Computed values

According to HSE06 on r²SCAN+rVV10 geometries, Pca2₁ Hf0.5Zr0.5O2 with 6.25% Si on the cation sites ((111) thin film, in-plane biaxial strain -1%, one Hf15Zr15Si2O64 quasirandom supercell, homogeneous ferroelectric switching along the Pbcm path in which O²⁻ penetrates the cation planes) has a calculated band gap (at the transition state) of 5.5 eV.
At the r²SCAN+rVV10 level, wurtzite AlN alloyed with Ca and Hf at 8.33% and 8.33% of the cation sites, respectively ((0001) film, equibiaxial strain +3%, one SQS realization (Al40Ca4Hf4N48), single polarization domain) (remark: not checked against measurements) shows a piezoelectric constant e33 of 2.52 C/m², a piezoelectric constant e31 of -0.50 C/m², a piezoelectric constant e15 of -0.14 C/m² and a piezoelectric constant e31,f of a clamped film of -1.79 C/m².
At the DFT-PBEsol level, S replacing Si at the coincidence heterointerface of the tetragonal polymorph of WSi2, (110) face, and the N-terminated (111) face of TiN (A = 0.71 nm² per solute, coincidence lattice of 4:9 surface meshes, azimuthal rotation 0.2°, TiN strained by 1.2% and 0.4%) (remark: not checked against measurements; an idealized interface, with no sites tried inside the TiN) shows a segregation energy from a substitutional site in bulk WSi2 (negative if bound) (most stable site) of -1.56 eV.
At the HSE06 ΔSCF level, an O atom (bonded to 2 Si at 1.61 to 1.62 Å with an angle of 144°; 2.0 Å into the amorphous SiO2 from the interface) in a stack of SiO2/Si(001) (model 2) (remark: atoms' shifts narrowly missed their lab check; one small model of the interface) shows a core-level O 1s binding-energy shift (relative to the mean line inside the amorphous SiO2) of 0.00 eV.
At the DFT-r2SCAN level, Sr on Al's site in zinc-blende AlAs in F-43m shows a Bader charge of the Sr atom (defect charge +1) of 1.40 e and a Bader charge of the Sr atom (defect charge -1) of 1.37 e.
At the HSE06 on r²SCAN geometries level, a Zn atom (neighbours O at 1.96, 1.97, 1.97 and 1.98 Å; H at 2.09 Å; nearest metal Zn at 2.96 Å; 2.09 Å from the defect) at interstitial H (charge 0; as H on metal; nearest metals Zn at 1.8 Å, Zn at 2.1 Å, Ga at 2.4 Å, Zn at 2.4 Å and Zn at 2.9 Å) in amorphous In-Ga-Zn-O (In:Ga:Zn = 1:1:4) (remark: a learned potential made the glass; the isotropic part lacks core polarization; this form is never the stable one in HSE06) shows an isotropic ⁶⁷Zn hyperfine coupling of -18.4 MHz, a principal ⁶⁷Zn hyperfine value (smallest in size) of -14.0 MHz, a principal ⁶⁷Zn hyperfine value (middle in size) of -20.4 MHz and a principal ⁶⁷Zn hyperfine value (largest in size) of -20.7 MHz.
At the r²SCAN+rVV10 level, CF2 adsorbed on amorphous SiO2 with 4.1 F per nm² (coverage 0.69 per nm², intact) (remark: one small patch, and a learned potential made the glass; the surface is metastable, as it has a lower form; at best metastable, as a reacted form is lower in r2SCAN+rVV10) shows a net Bader charge on the adsorbate of 0.01 e and a vacuum level shift on adsorption of -0.07 eV.
According to scalar-relativistic CCSD(T), an isolated pair of neutral Tc and Ba atoms (lowest electronic state found, head-on collision, by centre-of-mass energy) (remark: not checked against measurements; less sure, as one determinant describes the pair poorly) has a distance of closest approach (at 1 eV) of 2.009 Å, a distance of closest approach (at 3 eV) of 1.886 Å and a distance of closest approach (at 3000 eV) of 0.517 Å.